Simulation summary

formula	space group	system	theory	remark	result
cubic molybdenum	Im3̄m	solute Cu on the (110) surface, (5 4 1̄) vicinal slab, no reconstruction, steps ∥ [11̄1], terraces 11.5 Å across, 1 Cu/8.1 Å of step, Cu-for-Mo substitution at the step edge	PBEsol	-	height above the unrelaxed step edge -0.21 Å; offset from the unrelaxed step edge towards the lower terrace -0.14 Å; shortest Cu-Mo distance 2.52 Å
O-deficient site (V_O) with added Cl close to the a-SiO₂/a-InGaZnO₄ interface	-	2.2 Å from interface 1 on the amorphous InGaZnO₄ side	HISS	one site in one model; not checked against measurements	binding energy (positive if bound) relative to a free Cl atom (charge +1 before and after) 4.63 eV; binding energy (positive if bound) relative to a free Cl atom (Fermi level at the CBM of amorphous InGaZnO4) 3.42 eV
hydroxylated (111) surface of bixbyite In₂O₃ with a bridging OH density of 3.4 nm⁻²	-	band of the antisymmetric C-H stretch of CH3 bonded to Si (6 modes per cell) at the reacting site after the step O-H* + SiMe3(NMe2) → O-SiMe3* + HNMe2, 1.8 nm² supercell	r²SCAN+rVV10	the product may have lower forms	mean length of the stretching bonds 1.096 Å
amorphous SiO2 with 4.1 OH per nm²	-	reaction BuCCH → C6H10(HO)* (in which the surface's Si-O bond parts, with what it took from the surface in brackets; BuCCH = 1-hexyne), 1.45 nm² cell	optB88-vdW//r²SCAN+rVV10	not checked against measurements; one patch of a glass that a learned potential made; the slab has a lower form	reaction energy (from the separated reactants to the adsorbed products) -0.84 eV
an extra H atom in amorphous Pd80Si20	-	in one cell, at the highest saddle of the easiest endless path, with nearby atoms Pd 1.74, Pd 1.75, Pd 1.82 Å away	r2SCAN	a learned potential made the glass	imaginary vibrational frequency of H in the fixed host (lowest of three modes) 260 cm⁻¹; vibrational frequency of H in the fixed host (middle of three modes) 999 cm⁻¹; vibrational frequency of H in the fixed host (highest of three modes) 1350 cm⁻¹
monoclinic hafnium dioxide	P2₁/c	Hf vacancy, q = -3, S = 1/2, approximately C1 symmetry	DD-PBE0 on HSE06 geometries	this charge is never the stable one	net spin on all the Hf atoms -0.02 electrons; net spin on all the O atoms 1.02 electrons
hydroxylated m-ZrO₂(1̄11) with 4.5 bridging OH/nm²	-	Hf(NO3)4 adsorbed, 1.33 nm² surface unit cell	rev-vdW-DF2//r²SCAN+rVV10	not checked against measurements; includes a rearrangement of the surface; the adsorbed molecule has a nearly broken bond	molecular adsorption energy (negative if bound) -3.12 eV
InGaZnO₄ quenched into the amorphous state at 3 K ps⁻¹	-	O atom (bonded to 1 In, 2 Ga and 1 Zn; 3.24 Å from the defect) at interstitial H (charge -1; as H on metal; nearest metals Zn at 1.7 Å, Zn at 1.9 Å, In at 2.2 Å, Ga at 2.7 Å and Ga at 3.1 Å)	LAK on r²SCAN geometries	such values missed their lab check; a learned potential made the glass; usually not the lowest form at this charge; includes a lasting rearrangement of the glass	quadrupole coupling C_Q of ¹⁷O 2.74 MHz